DFT results

r2SCAN predicts that intermetallic LaCu4In8 (space group I4/mmm) has a shortest Cu–In bond length of 2.81 Å and a shortest La–In bond length of 3.28 Å.
r2SCAN+rVV10 predicts that C8H16 (space group P21/c) has a shortest C–H bond length of 1.09 Å.
r2SCAN gives intermetallic EuZn11 (space group I41/amd) a closest Zn–Zn contact distance of 2.56 Å and a shortest Eu–Zn bond length of 3.26 Å.
r2SCAN gives intermetallic MoCo2Zn (space group P4/mmm) a shortest Co–Zn bond length of 2.53 Å and a shortest Mo–Co bond length of 2.58 Å.
r2SCAN predicts that CaLa4Cu6S10 (calcium lanthanum copper sulfide) (space group P-1) has a shortest Cu–S bond length of 2.27 Å, a shortest Ca–S bond length of 2.73 Å and a shortest La–S bond length of 2.89 Å.
r2SCAN predicts that Y4Ni3Ge (yttrium nickel germanide) (space group Pmm2) has a closest Ni–Ni contact distance of 2.44 Å, a shortest Ni–Ge bond length of 2.54 Å, a shortest Y–Ni bond length of 2.86 Å and a shortest Y–Ge bond length of 2.93 Å.
r2SCAN+U predicts that Mn2TaO5 (space group Cmcm) has a shortest Ta–O bond length of 1.88 Å and a shortest Mn–O bond length of 1.96 Å.
r2SCAN gives FeIr (space group Pm-3m) a shortest Fe–Ir bond length of 2.59 Å.
r2SCAN+U+rVV10 gives FeIrCl6 (space group P-31c) a shortest Ir–Cl bond length of 2.35 Å and a shortest Fe–Cl bond length of 2.40 Å.
r2SCAN predicts that intermetallic Na2PdPb (space group C2/m) has a shortest Pd–Pb bond length of 2.73 Å and a shortest Na–Pd bond length of 2.88 Å.
r2SCAN predicts that LaAgO2 (lanthanum silver oxide) (space group R-3m) has a shortest Ag–O bond length of 2.04 Å and a shortest La–O bond length of 2.44 Å.
r2SCAN+rVV10 gives cesium sodium bismuth chloride (space group R-3) a shortest Bi–Cl bond length of 2.69 Å, a shortest Na–Cl bond length of 2.70 Å and a shortest Cs–Cl bond length of 3.65 Å.
r2SCAN predicts that CuTiS3 (copper titanium sulfide) (space group Pnma) has a shortest Cu–S bond length of 2.23 Å and a shortest Ti–S bond length of 2.36 Å.
r2SCAN+rVV10 gives C18H20N2O6S2 (space group C2) a shortest H–O bond length of 0.98 Å, a shortest C–H bond length of 1.09 Å, a shortest C–O bond length of 1.23 Å, a shortest C–N bond length of 1.35 Å and a shortest C–S bond length of 1.91 Å.
r2SCAN gives Mg3ScS4 (magnesium scandium sulfide) (space group Cmmm) a shortest Mg–S bond length of 2.57 Å and a shortest Sc–S bond length of 2.60 Å.
r2SCAN predicts that CaY3In2 (space group Pmma) has a shortest Y–In bond length of 3.10 Å, a closest Ca–Ca contact distance of 3.41 Å and a closest Y–Y contact distance of 3.41 Å.